First-principles data

- SiMe4 adsorbed on β-Si3N4(0001) with 6.0 OH and 6.0 NH per nm², non-dissociative adsorption, θ = 0.67 nm⁻²: r²SCAN+rVV10 (remark: the surface is metastable, as it has a lower form) deformation energy of the substrate 0.01 eV, adsorbate distortion energy 0.00 eV, interaction energy of the strained adsorbate and surface in the distortion/interaction analysis -0.39 eV, nonlocal dispersion component of E$_{ads}$ -0.27 eV
- RuCpEt(CO)2 adsorbed on TiN(111), with a full layer of O in the places of the next N, and H on one O in three, non-dissociative adsorption, θ = 1.08 nm⁻²: r²SCAN+rVV10 (remark: an idealized termination) deformation energy of the substrate 0.04 eV, adsorbate distortion energy 0.04 eV, interaction energy of the strained adsorbate and surface in the distortion/interaction analysis -1.02 eV, nonlocal dispersion component of E$_{ads}$ -0.55 eV
- adsorbed SiH$_4$ on CH$_3$-terminated amorphous SiO$_2$, with 4.1 CH$_3$ per nm² bonded to surface Si, non-dissociative adsorption, θ = 0.69 nm⁻²: r²SCAN+rVV10 (remark: one small patch, and a learned potential made the glass) deformation energy of the substrate 0.00 eV, adsorbate distortion energy 0.00 eV, interaction energy of the strained adsorbate and surface in the distortion/interaction analysis -0.28 eV, nonlocal dispersion component of E$_{ads}$ -0.20 eV, ΔZPVE upon adsorption 0.04 eV, top harmonic vibrational wavenumber of the adsorbate 2254 cm⁻¹
- NMe3 adsorbed on Si(100)-(2×1), with one H on each dimer atom, non-dissociative adsorption, θ = 0.85 nm⁻²: r²SCAN+rVV10 deformation energy of the substrate 0.00 eV, adsorbate distortion energy 0.00 eV, interaction energy of the strained adsorbate and surface in the distortion/interaction analysis -0.27 eV, nonlocal dispersion component of E$_{ads}$ -0.18 eV
- SiMe3(NHSiMe3) adsorbed on bare anatase TiO2(101), non-dissociative adsorption, θ = 0.52 nm⁻²: r²SCAN+rVV10 deformation energy of the substrate 0.35 eV, adsorbate distortion energy 0.71 eV, interaction energy of the strained adsorbate and surface in the distortion/interaction analysis -2.16 eV, nonlocal dispersion component of E$_{ads}$ -0.68 eV
- AlMe2Cl adsorbed on amorphous Al2O3 with 7.2 OH per nm², non-dissociative adsorption, θ = 0.90 nm⁻²: r²SCAN+rVV10 (remark: one small patch, and a learned potential made the glass; the surface is metastable, as it has a lower form; a bond of the surface opens) deformation energy of the substrate 0.64 eV, adsorbate distortion energy 0.59 eV, interaction energy of the strained adsorbate and surface in the distortion/interaction analysis -3.47 eV, nonlocal dispersion component of E$_{ads}$ -0.32 eV
- SF$_6$ adsorbate on a bare m-HfO$_2$($\bar{1}$11) slab, non-dissociative adsorption, θ = 0.76 nm⁻²: r²SCAN+rVV10 deformation energy of the substrate 0.02 eV, adsorbate distortion energy 0.03 eV, interaction energy of the strained adsorbate and surface in the distortion/interaction analysis -0.50 eV, nonlocal dispersion component of E$_{ads}$ -0.29 eV
- AlEt3 adsorbed on bare monoclinic ZrO2(-111), coverage 0.75 per nm², intact: r²SCAN+rVV10 deformation energy of the substrate 0.50 eV, adsorbate distortion energy 0.90 eV, interaction energy of the strained adsorbate and surface in the distortion/interaction analysis -4.02 eV, nonlocal dispersion component of E$_{ads}$ -0.68 eV
- Zr(NMe2)4 adsorbed on bare bixbyite Y2O3(111), non-dissociative adsorption, θ = 0.52 nm⁻²: r²SCAN+rVV10 deformation energy of the substrate 0.96 eV, adsorbate distortion energy 2.38 eV, interaction energy of the strained adsorbate and surface in the distortion/interaction analysis -6.67 eV, nonlocal dispersion component of E$_{ads}$ -0.96 eV
- AsH$_3$ on W(110) precovered with 0.5 ML O in threefold hollow sites, (2×1) cell, non-dissociative adsorption, θ = 0.88 nm⁻²: r²SCAN+rVV10 (remark: at best metastable, as a reacted form is lower in r2SCAN+rVV10) deformation energy of the substrate 0.21 eV, adsorbate distortion energy 0.11 eV, interaction energy of the strained adsorbate and surface in the distortion/interaction analysis -1.24 eV, nonlocal dispersion component of E$_{ads}$ -0.28 eV, ΔZPVE upon adsorption 0.08 eV, top harmonic vibrational wavenumber of the adsorbate 2259 cm⁻¹
- H2S adsorbed on fluorinated MgO(111), with 13.1 bridging F per nm², non-dissociative adsorption, θ = 1.09 nm⁻²: r²SCAN+rVV10 deformation energy of the substrate 0.00 eV, adsorbate distortion energy 0.00 eV, interaction energy of the strained adsorbate and surface in the distortion/interaction analysis -0.14 eV, nonlocal dispersion component of E$_{ads}$ -0.09 eV, ΔZPVE upon adsorption 0.03 eV, top harmonic vibrational wavenumber of the adsorbate 2710 cm⁻¹
- HfCl$_4$ on an initially clean (110) surface of InAs, non-dissociative adsorption, θ = 0.64 nm⁻²: r²SCAN+rVV10 deformation energy of the substrate 0.40 eV, adsorbate distortion energy 1.79 eV, interaction energy of the strained adsorbate and surface in the distortion/interaction analysis -3.44 eV, nonlocal dispersion component of E$_{ads}$ -0.44 eV, ΔZPVE upon adsorption 0.01 eV, top harmonic vibrational wavenumber of the adsorbate 375 cm⁻¹
- Cr(CO)$_6$ on Si$_{0.5}$Ge$_{0.5}$(100)-(2×1):H, one H on every dimer atom, non-dissociative adsorption, θ = 0.82 nm⁻²: r²SCAN+rVV10 (remark: one random arrangement of the alloy) deformation energy of the substrate 0.00 eV, adsorbate distortion energy 0.00 eV, interaction energy of the strained adsorbate and surface in the distortion/interaction analysis -0.41 eV, nonlocal dispersion component of E$_{ads}$ -0.34 eV